First-principles data

Task: estimate the r2SCAN+rVV10 result for a surface O atom (bonded to 3 Hf, and to Hf of the adsorbate; 1.2 Å below the adsorbate-free surface's top heavy atom) beside the adsorbed product of the step O-Hf(NEtMe)3* + O → O-Hf(NEtMe)2(NMeCHMe)* + OH (earlier: Hf(NEtMe)4 binds at O-H and loses NEtMe as HNEtMe) on hydroxylated monoclinic HfO2(-111), with 2.3 terminal OH and 2.3 bridging OH per nm² (coverage 0.76 per nm²) (remark: the product may have lower forms).
Answer: shortest O–Hf bond length 2.21 angstrom, largest bond length d(O–Hf) 2.29 angstrom and O–Hf(ads) bond length 2.16 angstrom